cassiterite (tin dioxide), C replacing O, defect charge -1, spin magnetic moment 1 μ_B | DFT-r2SCAN | C displacement from the ideal lattice site: 0.03 Å